Simulation summary

When the ordered Hf0.5Ti0.5O2 (110) surface in No. 109 (7.1 Å film) is calculated with PBEsol, the E_vac − E_CBM is 5.08 eV.
We ran LDA on the GaAlO3 (11-20) surface in No. 161 (4.9 Å film) and found that its ionization potential is 7.11 eV.
We ran r2SCAN on In6PSb5 in No. 164 and found that its density of states N(E) averaged over approximately E_F ± 0.4 eV is 0.517 states/eV per atom.
We ran LDA on a neutral Cs vacancy (V_{Cs}) in ordered Cs0.5Rb0.5 in No. 123 (32-atom cell, Cs-rich) (remark: doubtful: it includes the strain energy of another functional's geometry) and found that its formation enthalpy is 0.53 eV.
When the Ga2AlAs3 (010) surface in No. 44 (18.1 Å film) is calculated with PBE0@PBE, the ionization potential is 5.80 eV.
When YAl4N5 in No. 71 is calculated with PBE, the CBM effective mass is 0.46 m₀.
We ran PBE on a nanosheet of Sn4Te5SSe2 (remark: doubtful: it includes the strain energy of another functional's geometry) and found that its ΔE_mix vs. isostructural 2D Sn2S3Se and 2D Sn2Te3Se is 12.29 meV atom⁻¹.
We ran revPBE on the 2H-gallium(III) antimonide (11-20) surface (6.6 Å film) and found that its ionization potential is 4.85 eV. In experiments on GaSb (F-43m), the ionisation energy is 4.91 eV.
When a neutral Se vacancy (V_{Se}) in W3MoS7Se in No. 156 (48-atom cell, from the pure elements) is calculated with MACE-MPA-0 (machine-learned potential) (remark: doubtful: it includes the strain energy of another functional's geometry), the formation enthalpy is 1.83 eV.
We ran PBE on the ordered PtGe0.5Si0.5 (010) surface in No. 26 (18.3 Å film) and found that its density of states N(E) averaged over approximately E_F ± 0.2 eV is 0.382 states/eV per atom.
We ran HSE06@PBE on the ZrSiC2 (11-20) surface in No. 186 (5.0 Å film) and found that its calculated E_g is 0.82 eV.
We ran rev-vdW-DF2 on Pb2Ge2SSeTe2 in Pmm2 (remark: doubtful: it includes the strain energy of another functional's geometry) and found that its ΔH_mix relative to Pb4SSeTe2 (Pmm2) and Ge4SSeTe2 (Pmm2) is 42.38 meV atom⁻¹.
We ran PBEsol on a Sb dopant on a Si site (Sb_{Si}) (3-fold site) in Si2CGe in No. 160 (25% Sb) and found that its lattice constant a is 3.689 Å, its c is 17.61 Å, its ⟨d⟩ from the doped site to its 3 NNs is 2.230 Å and its relative variation of the volume per atom is 18.04 %.
We ran WC on Sb substituting for Mo in NbMoCN in P3m1 (11.1% Sb) and found that its density of states N(E) averaged over approximately E_F ± 0.4 eV is 0.398 states/eV per atom.
When a nanosheet of 1T-titanium(IV) selenide in No. 164 (3 layers) is calculated with rev-vdW-DF2, the WF is 5.56 eV.
We ran LDA (VWN) on a (101)-oriented film of RuNi (about 8 Å thick ({111} on the underlying cubic axes), with Ag for the outermost Ni) and found that its density of states N(E) averaged over approximately E_F ± 0.2 eV is 1.363 states/eV per atom.
When a nanosheet of Janus SnSSe (3 layers) is calculated with HSE06@PBE (remark: doubtful), the E_vac − E_CBM is 5.57 eV.
We ran r²SCAN+D3(BJ) on AgGaOS in No. 25 (remark: doubtful) and found that its density of states N(E) averaged over approximately E_F ± 0.4 eV is 0.075 states/eV per atom.
When Ti3ZrO8 in Amm2 is calculated with PBEsol, the mass density is 4.667 g/cc, the average distance from each atom to its closest neighbor is 1.886 Å, the lattice constant a is 3.692 Å, the unit-cell parameter b is 6.323 Å, the c is 11.06 Å and the mean nearest-neighbour (NN) distance of titanium for a coordination number of 8 is 2.239 Å.
We ran PBEsol on ordered Ga0.75Al0.25N in No. 8 and found that its lattice constant a is 11.65 Å, its unit-cell parameter b is 3.165 Å, its c is 5.478 Å, its mass density is 5.441 g/cc, its average distance from each atom to its closest neighbor is 1.920 Å and its lattice angle β of the conventional cell is 118.0 °.
We ran PBE on the (110) surface of MgO in Fm-3m (6.0 Å film) (remark: doubtful: it includes the strain energy of another functional's geometry) and found that its surface energy is 2.11 J/m². In experiments on MgO (Fm-3m), the mean surface energy is 1.2 J/m² (approximate experimental value).
When a nanosheet of InGaSSe in No. 160 (1 layer) is calculated with r²SCAN+D3(BJ), the cleavage energy E_cl is 0.27 J/m².
When the (11-20) surface of HfMoN2 in P-6m2 (6.0 Å film) is calculated with PBEsol, the WF is 3.98 eV.
We ran MACE-MPA-0 (machine-learned potential) on a Se dopant on an I site (Se_{I}) in InVP2I2 in No. 187 (1 in 8) (remark: doubtful: it includes the strain energy of another functional's geometry) and found that its ΔE_sub is 0.00 eV.